DFT results

r²SCAN on HSE06 geometries gives a nearest-neighbor Zr(Al)–S(N) pair in wurtzite aluminum nitride (charge +1, spin 1/2, about Cs symmetry, nucleus: Al with 4 N at 1.86 to 1.96 Å, 2.84 Å from the atom with the most spin) a quadrupole coupling eQVzz/h of ²⁷Al of -5.29 MHz and a net spin on the atom (in its Voronoi cell) of 0.017 electrons.